First-principles data

When the 2D heterostructure MoSeS/SnSe2 is calculated with r2SCAN+rVV10 with HSE06 band edges, the electron barrier from the lower sheet into the upper is 0.713 eV. When the (10-12) surface of Mn4FeGa3 (P-31m) is calculated with r2SCAN, the surface energy is 1.51 J/m2. We ran r2SCAN+rVV10 with HSE06 band edges on tetragonal PbTiO3(100) with an orthorhombic Pd3Te2(010) overlayer (remark: this method failed a lab check: a barrier's change between two metals on one substrate) and found that its electron barrier is 1.41 eV and its hole barrier is 1.45 eV. We ran r2SCAN+rVV10 with HSE06 band edges on InSe on HfSe3 and found that its electron barrier from the lower sheet into the upper is 0.549 eV. We ran r2SCAN+rVV10 with HSE06 band edges on monoclinic LaNbO4(22-1) grown on cubic Si(111) and found that its valence offset (film less substrate) is -3.98 eV and its conduction offset (film less substrate) is 0.167 eV. We ran r2SCAN+rVV10 with HSE06 band edges on cubic SiGe(110) grown on cubic ErAuSn(110) (remark: 4f levels left out) and found that its valence offset (film less substrate) is -0.0619 eV and its conduction offset (film less substrate) is 0.919 eV. When a cubic NaCl(110)/trirutile-type Bi2MgO6(110) junction is calculated with r2SCAN+rVV10, the work of separation is 0.674 J/m², the shortest distance across is 2.37 Å and the interface dipole is -1.28 eV. When Ti3VC4 (R-3m) is calculated with r2SCAN, the density is 5.14 g/cm³, the energy above competing phases is 12 meV/atom, the cohesive energy is 7.02 eV/atom and the states at Fermi level is 0.29 per eV per atom. When SrMgAg2 (P6_3/mmc) is calculated with MS2, the volume is 25.7 Å³/atom. We ran r2SCAN+rVV10 with HSE06 band edges on cubic KZnF3(100) with a 3C-Ag(100) overlayer (remark: this method failed a lab check: a barrier's change between two metals on one substrate) and found that its electron barrier is 2.45 eV and its hole barrier is 3.93 eV. When wolframite-type ZnWO4(110) grown on orthorhombic BaZnF4(010) is calculated with r2SCAN+rVV10 with HSE06 band edges, the valence offset (film less substrate) is 1.33 eV and the conduction offset (film less substrate) is -1.49 eV. We ran r2SCAN+rVV10 on an orthorhombic ScAlN2(010) [wurtzite (10-10)]/tetragonal BaO2(001) junction and found that its work of separation is 1.29 J/m², its shortest distance across is 1.51 Å and its interface dipole is 0.177 eV. We ran r2SCAN+rVV10 with HSE06 band edges on tetragonal CuGaSe2(110) grown on cubic SiC2N4(110) and found that its valence offset (film less substrate) is 2.96 eV and its conduction offset (film less substrate) is -1.24 eV. We ran r2SCAN+rVV10 on a hexagonal MoTe2(0001)/cubic PbSe(100) junction and found that its work of separation is 0.395 J/m², its shortest distance across is 3.76 Å and its interface dipole is 0.0268 eV. When a trigonal MgO2H2(0001)/GaSe(0001) [P6_3/mmc] junction is calculated with r2SCAN+rVV10, the work of separation is 0.217 J/m², the shortest distance across is 2.50 Å and the interface dipole is -0.104 eV. When tetragonal AgInSe2(101) grown on tetragonal SnO2(110) is calculated with r2SCAN+rVV10 with HSE06 band edges, the valence offset (film less substrate) is 2.83 eV and the conduction offset (film less substrate) is 0.862 eV. We ran r2SCAN+rVV10 with HSE06 band edges on Cmcm YSi(001) on Aem2 Bi2TeO5(100) (remark: this method failed a lab check: a barrier's change between two metals on one substrate) and found that its electron barrier is 0.162 eV and its hole barrier is 2.93 eV. When Pmmn RuB2(001) on P-3m1 CaZn2As2(10-11), fit 3 is calculated with r2SCAN+rVV10, the shortest distance across is 2.10 Å and the interface dipole is -0.0623 eV. When the amorphous Nd0.5Zn0.5O0.91N0.23/GaN insulator-semiconductor interface is calculated with r2SCAN (remark: a learned potential made the glass), the insulator density is 6.18 g/cm³ and the insulator's optical permittivity is 4.65. We ran HSE06 on TlInGa2Se4 (I422) and found that its theoretical band gap is 0.59 eV. When a hexagonal SrPd5(10-10)/tetragonal CdSnP2(110) junction is calculated with r2SCAN+rVV10, the shortest distance across is 2.21 Å and the interface dipole is 0.709 eV. When the junction between Al0.25Ga0.75As0.875Sb0.125 and Ga0.8125Al0.1875As, (001) orientation, at the in-plane lattice constant of GaAs is calculated with HSE06 + spin-orbit coupling, the electron barrier from the first layer into the second is -0.0855 eV, the hole barrier from the first layer into the second is 0.195 eV, the theoretical first layer's gap is 1.42 eV and the theoretical second layer's gap is 1.53 eV. When a monoclinic B4C(010)/cubic CeO2(111) junction is calculated with r2SCAN+rVV10, the work of separation is 2.75 J/m², the shortest distance across is 1.40 Å and the interface dipole is 0.401 eV. When wolframite-type ZnWO4(110) grown on rhombohedral perovskite CsGeI3(11-20) is calculated with r2SCAN+rVV10 with HSE06 band edges, the valence offset (film less substrate) is -3.54 eV and the conduction offset (film less substrate) is -0.258 eV. When the junction between Al0.6875In0.3125As and AlSb0.3125As0.6875, (001) orientation, at the in-plane lattice constant of AlSb0.3125As0.6875 is calculated with HSE06 + spin-orbit coupling, the electron barrier from the first layer into the second is -0.0160 eV, the hole barrier from the first layer into the second is -0.223 eV, the theoretical first layer's gap is 1.84 eV and the theoretical second layer's gap is 1.60 eV. We ran r2SCAN+rVV10 on a rhombohedral KErTe2(10-14)/TiO2(100) [P4_2/mnm] junction and found that its work of separation is 0.757 J/m², its shortest distance across is 2.22 Å and its interface dipole is -0.608 eV. When I41/amd YSi2(001) on Fm-3m ScN(100) is calculated with r2SCAN+rVV10, the shortest distance across is 1.80 Å and the interface dipole is 1.34 eV. We ran r2SCAN+rVV10 on a cubic PrN(100)/hexagonal MoTe2(0001) junction and found that its work of separation is 0.542 J/m², its shortest distance across is 3.41 Å and its interface dipole is -1.06 eV. We ran HSE06 with r2SCAN's spin-orbit shift on the 2D heterostructure CdPSe3/PtSSe and found that its theoretical lower sheet's gap is 2.11 eV and its theoretical upper sheet's gap is 2.37 eV. We ran r2SCAN+rVV10 with HSE06 band edges on orthorhombic La3TaO7(001) grown on cubic InSb(110) and found that its valence offset (film less substrate) is -2.86 eV and its conduction offset (film less substrate) is 1.97 eV. We ran r2SCAN+rVV10 on 1L WSSe (Se side down) supported on TiN(100) and found that its unrelaxed work of separation is 0.554 J/m², its spacing is 3.14 Å, its work function of the contact is 2.86 eV and its change of vacuum level on adding the sheet is 1.44 eV. We ran r2SCAN+rVV10 on F-43m SiGe(110) on Immm CsO(011) and found that its work of separation is 0.455 J/m², its shortest distance across is 3.75 Å and its interface dipole is 3.35 eV.